DFT results

PET-MAD-S 1.6 (machine-learned potential) run on rhombohedral MoCo2Si3 [R3m], aluminum dopant on a silicon site (Al_Si) (site 1 of 3), 1/12 substitution finished: substitution energy = 0.18 eV
optB88-vdW run on rhombohedral TaBiBa2O6, lanthanum dopant on a tantalum site (La_Ta), 1/4 substitution (remark: doubtful: it includes the strain energy of another functional's geometry) finished: substitution energy = 3.54 eV
SOGGA run on tetragonal In3AgP2Te2 [P-4m2], germanium dopant on an indium site (Ge_In) (next to 2 P and 2 Te), 1/12 substitution (remark: doubtful: it includes the strain energy of another functional's geometry) finished: substitution energy = 1.02 eV
optB86b-vdW run on tetragonal magnesium dicarbide (MgC2) [P42/mnm], indium dopant on a magnesium site (In_Mg), 1/16 substitution (remark: doubtful: it includes the strain energy of another functional's geometry) finished: substitution energy = 3.17 eV